DFT results

Task: estimate the r2SCAN result for SrMgSe2 in P4/mmm.
Answer: harmonic average of the effective mass of holes over crystal directions 0.374 m₀

Task: estimate the PET-OMat-S+D3(BJ) (machine-learned potential) result for LuY$_{2}$Ni$_{3}$Sb$_{3}$ in P3m1.
Answer: formation energy -0.9 eV atom⁻¹

Q: What does r2SCAN give for a TiVSi$_{4}$(010) slab in P2/c (t$_{film}$ = 16.9 Å)?
A: The WF is 3.8 eV.

Q: What does PBE give for a neutral antimony-on-gallium antisite defect (site 3 of 3) in GaAlSb$_{2}$ in P3m1 (36 atoms per supercell) (remark: doubtful)?
A: The total magnetization of the cell is 0.006 μ_B.

Q: What does HSE06@PBE give for InAl$_{2}$AsSb$_{2}$ in I-4m2?
A: The calculated largest gap near E$_{F}$ is 1.071 eV and the calculated energy gap between occupied and unoccupied states is 1.071 eV.

Q: What does PBE+D3 give for InGaAsP in Pmc2$_{1}$?
A: The mixing energy relative to InGaP$_{2}$ and InGaAs$_{2}$ in the Pmc21 structure is -3.637 meV atom⁻¹.

Task: estimate the PBE result for an Al$_{4}$As$_{3}$Sb(010) slab in Cm (t$_{film}$ = 10.4 Å).
Answer: ionization potential (IP) 5.2 eV

Q: What does PBEsol give for TiNbGe$_{4}$ in F222?
A: The formation energy is -0.5 eV atom⁻¹.

Task: estimate the PBE result for a Sn$_{2}$Si$_{3}$CGe$_{4}$(010) slab in Imm2 (t$_{film}$ = 4.0 Å).
Answer: WF 4.3 eV

Q: What does PET-OMAD-S (machine-learned potential) give for a Nb$_{2}$CN(001) slab in Pmmn (t$_{film}$ = 18.8 Å)?
A: The specific surface energy is 2.0 J/m².

Q: What does PBEsol give for a BaNCSCl(010) slab in P2$_{1}$/m (t$_{film}$ = 4.6 Å)?
A: The ionization potential (IP) is 6.5 eV.

Q: What does PBEsol give for the (100) surface of Co2InSb in P21 (14.8 Å film)?
A: The mean nearest-neighbor separation is 2.498 Å, the film thickness measured between the outermost atomic centers is 14.79 Å and the minimum interatomic distance is 2.286 Å.

Q: What does PBEsol give for a neutral Nb-on-Hf antisite in HfNb2CN2 in P-3m1 (24-atom cell)?
A: The mean outward displacement of first-shell atoms from the defect site is 0.034 Å and the maximum host-atom displacement is 0.082 Å.

Task: estimate the PBE result for a NiFe(10-10) slab in R-3m (t$_{film}$ = 5.8 Å).
Answer: magnetization M 1.8 μB per atom

Task: estimate the RPBE result for the (100) surface of rock-salt GeTe in Fm-3m (18.0 Å film) (remark: doubtful: the cells may differ in a second way, such as a distortion that only some of them made, so their differences needn't come from the stated change).
Answer: EA 3.7 eV
When GeTe (R3m) is measured, the electron affinity is 4.2 eV (2e+20 carriers per cm³, from Al-Al2O3-GeTe junction, tunnelling).

Task: estimate the PBE result for a hafnium titanate(100) slab in I-4m2 (t$_{film}$ = 3.9 Å).
Answer: calculated band gap 3.6 eV
In the lab, HfTiO4 (orthorhombic, Pbcn) shows an optical gap of 3.42 eV (film, annealed, indirect allowed transition, XPS Hf:Ti 0.38:0.62, optical absorption).